SiH₂Cl₂(ads) on a-Al₂O₃, OH site density 7.2 /nm², coverage 0.90 per nm², intact | r2SCAN+rVV10 (remark: one small patch, and a learned potential made the glass; the surface is metastable, as it has a lower form; a bond of the surface opens) | length of the shortest adsorbate-to-surface Si-O bond: 1.87 Å | shortest O-H···Cl hydrogen bond length, from surface H to acceptor Cl: 2.15 Å | maximum change in Si–Cl bond length upon adsorption: 0.268 Å | maximum change in Si–H bond length upon adsorption: 0.002 Å